First-principles data

| Formula | System | Theory | Remark | Result |
|---|---|---|---|---|
| densified form of amorphous SiO<sub>2</sub> | reaction Si-O + NH3 → Si-NH2 + H-O of one molecule with one Si-O bond, at one 1.63 Å bond picked for a low product, with the attacked Si bonded to 4 O, and the leaving O to 2 Si at an angle of 138° to the bond | transition-state theory on r²SCAN+rVV10 | not checked against measurements; the glass is a bond-switching model; other bonds change too; may be several orders of magnitude too high; no tunnelling or back reaction | log10 of the rate per bond in s⁻¹ (in equilibrium with the gas at 1 bar, 25 °C) -16.0 |
| silicon-rich hydrogenated amorphous silicon nitride (SiN:H) with 13% H (modelled as Si52N56H16) | reaction Si-Si + NH3 → Si-NH2 + H-Si of one molecule with one Si-Si bond, at one 2.34 Å bond picked as typical, with the attacked Si bonded to 3 N and 1 Si, and the leaving Si to 2 N and 2 Si at angles of 98°, 118° and 121° to the bond | transition-state theory on r²SCAN+rVV10 | not checked against measurements; the glass is a bond-switching model; other bonds change too; may be several orders of magnitude too high; leaves out any barrier to the bond's final parting; no tunnelling or back reaction | log10 of the rate per bond in s⁻¹ (in equilibrium with the gas at 1 bar, 25 °C) -34.6 |
| hydrogenated amorphous silicon, with 10% H (modelled as H12Si108) | reaction Si-H + HCl → Si-Cl + H2 of one molecule with one Si-H bond, at one 1.5 Å bond picked as typical, with the attacked Si bonded to H at 1.50, Si at 2.38, Si at 2.39 and Si at 2.41 Å, and the leaving H to 1 Si | transition-state theory on r²SCAN+rVV10 | not checked against measurements; a learned potential made the glass; some cells of the glass have a lower form; no tunnelling or back reaction | log10 of the rate per bond in s⁻¹ (in equilibrium with the gas at 1 bar, 400 °C) -3.8; log10 of the rate per bond in s⁻¹ (in equilibrium with the gas at 1 bar, 900 °C) 0.4 |
| Al<sub>3</sub>O<sub>3</sub>N glass | reaction Al-O + NH3 → Al-NH2 + H-O of one molecule with one Al-O bond, at one 1.86 Å bond picked as typical, with the attacked Al bonded to 5 O and 1 N, and the leaving O to 3 Al at angles of 129° and 140° to the bond | transition-state theory on r²SCAN+rVV10 | not checked against measurements; a learned potential made the glass; other bonds change too; may be several orders of magnitude too high; the search is unsure in glasses with a metal; rough, as the saddle's unstable mode wasn't resolved; includes a lasting rearrangement of the glass; no tunnelling or back reaction | log10 of the rate per bond in s⁻¹ (in equilibrium with the gas at 1 bar, 25 °C) -55.8 |